Simulation summary

an N dangling bond (backed by three Ga) near the interface of Al2O3 on GaN(0001) (1.1 Å into the GaN from interface 2, the N face, (000-1), of GaN against Al2O3, total charge 0, reaction: N-H + H′2 → N-H′ + HH′) was studied in HSE06 + transition-state theory with a kT/h prefactor (remark: one path at one site in one model; not checked against measurements), where its log10 of the forward rate constant (s⁻¹) from the ZPE-corrected barrier at 125 °C equals -9.8, its log10 of the forward rate constant (s⁻¹) from the ZPE-corrected barrier at 400 °C equals -0.3, its log10 k_−1 (k_−1 in s⁻¹, reverse step, ZPE-corrected) at 125 °C equals -9.8 and its log10 k_−1 (k_−1 in s⁻¹, reverse step, ZPE-corrected) at 400 °C equals -0.3.

Within LC-ωPBE-D3(BJ)/SMD//B3LYP-D4, OH⁻ attack on a Si(NH2)3-N(CH3)2 cluster representing SiCN with Si–N bond rupture in aqueous medium (3 further explicit waters, etchant at 1 mol/L, associative path) (remark: this method missed its lab check; in ωB97M-V/SMD it lies below a neighboring minimum, so is no barrier from that side) is found to have a Gibbs free energy of the second transition state (H transfer) relative to the separated reactants at 25 °C of 41.7 kJ/mol.

wurtzite Al0.67Sc0.33N carrying Si on the cation sublattice at 8.33% site occupancy and C on the anion sublattice at 8.33% site occupancy (stress-free, one quasi-random Al28Sc16Si4C4N44 cell) was studied in DFT (r2SCAN) (remark: the same calculation in r2SCAN+rVV10 missed its lab check), where its k_t² equals 20.8 %.

the Si–Si bond-breaking reaction between HF2⁻ and SiH2(OH)-Si(SiH3)2GeH3, a cluster model for SiGe, in water (3 further explicit waters, etchant at 1 mol/L, associative path) was studied in LC-ωPBE-D3(BJ)/SMD//B3LYP-D4 (remark: this method missed its lab check; rough, as its top isn't a saddle), where its Gibbs energy of activation at 25 °C taken as the largest increase from the reactants or any preceding minimum equals 77.8 kJ/mol and its common logarithm of the transition-state theory (TST) rate per bond per second in 1 molar etchant at 25 °C equals -0.8.

regular network In-O bond near the interface of a-In3GaZn2O8 with an a-Al2O3 overlayer (1.7 Å into the amorphous In3GaZn2O8 from interface 1, total charge 0, reaction: In-O + H2 → In-H + H-O) was studied in HISS (remark: one path at one site in one model; not checked against measurements), where its energy of the initial state with respect to the neutral site plus free H2 equals 0.98 eV, its apparent reaction barrier measured from the isolated neutral site and gaseous H2 equals 1.51 eV and its FS energy referenced to the separated reactants, neutral site and gas-phase H2 equals 1.39 eV.

the ligand-exchange pathway from TaI5 + Si2H6 to TaHI4 + SiH3SiH2I in the gas phase was studied in ωB97X-D3(BJ), where its change in entropy from reactants to products at 298 K and 1 bar equals 30.0 J/(mol K) and its zero-point vibrational energy contribution to the heat of reaction equals 2.3 kJ/mol.

The vacancy-N pair (VO–NO) in β-Ga2O3 in C2/m (in its lowest form at each charge) was studied in DD-r2SCAN (remark: not checked against measurements), where its defect relaxation volume in charge state -1 at EF = E_VBM equals 0.9 Å³, its relaxation volume of the defect with charge -1, electron chemical potential at the CBM equals -6.3 Å³, its biaxial strain coefficient of the formation energy ((001) plane, tensile strain positive) in charge state -1, Fermi energy at the valence-band maximum equals 16 meV/% and its formation energy change per unit tensile strain under [100] uniaxial stress, q = -1, EF at the valence band maximum equals -72 meV/%.

the aqueous oxidation of the Si-H bond of Si(SiH3)2F-H (a cluster model of silicon) by H2O2 with HF (3 further explicit waters, etchant at 1 mol/L, its parts already together, one-step oxidation) was studied in ωB97M-V/SMD//B3LYP-D4 (remark: this method missed its lab check; the change with temperature is unreliable), where its Gibbs energy of activation at 80 °C taken as the largest increase from the reactants or any preceding minimum equals 112.6 kJ/mol and its log10 of the per-bond transition state theory rate in s⁻¹ at 80 °C with 1 M preformed etchant complex equals -3.8.

Within scalar-relativistic Hartree-Fock, an isolated Ga⁰–Nb⁰ atom pair (lowest electronic state found, head-on collision, by centre-of-mass energy) (remark: not checked against measurements) is found to have a r_min(E = 1 eV) of 2.118 Å, a r_min(E = 3 eV) of 1.948 Å, a r_min(E = 10 eV) of 1.682 Å, a r_min(E = 30 eV) of 1.394 Å, a r_min(E = 100 eV) of 1.090 Å and a r_min(E = 300 eV) of 0.836 Å.

The N-F pair (NC–FC) in 4H-SiC in P63mc (4H polytype, charge -1, spin 1/2, on the hexagonal site of C and the quasi-cubic site of C, about C1 symmetry, nucleus: Si with 3 C at 1.89 to 1.94 Å, 2.97 Å from the atom with the most spin) was studied in hybrid DFT (HSE06) (remark: the isotropic part lacks core polarization), where its ²⁹Si HFC Axx (principal value of smallest magnitude) equals -260 MHz, its middle principal silicon-29 HFC value by magnitude equals -266 MHz and its silicon-29 hyperfine interaction along the principal axis of strongest coupling equals -321 MHz.

SiHCl adsorbed on the Ru(0001) surface was studied in rev-vdW-DF2 (remark: this method missed its lab check; some starts fell apart, so it may be short-lived), where its formation energy relative to SiH4(g), HCl(g) and H2(g) equals -2.91 eV.

Within transition-state theory on HSE06-D3(BJ)//r2SCAN+rVV10, the reaction Ru(tmm)(CO)3 → Ru(tmm)(CO)2* + CO (Ru(tmm)(CO)3 = tricarbonyl(trimethylenemethane)ruthenium) at a full inhibitor layer of butyl(dimethylamino)dimethylsilane (bound by SiMe2(nBu)(NMe2) + H* → SiC6H15* + C2H7N; 0.7 per nm²) on methylated a-SiO2 (SiOCH model) with 2.8 Si-CH3 and 1.4 OH per nm² (1.45 nm² cell, gas at 10 Pa) (remark: not checked against measurements; from a constrained structure, not a true saddle; one patch of a glass that a learned potential made; the slab may have a lower form; with estimated vibrations) is found to have an Arrhenius activation energy at 250 °C, relative to the adsorbed state of 1.96 eV, a log10(k/s⁻¹) from the adsorbed state at 250 °C of -5.8, a common logarithm of the rate coefficient for the reverse process (per second) at 250 °C of 12.6 and a log10 of the reactive sticking probability at 250 °C of -18.7.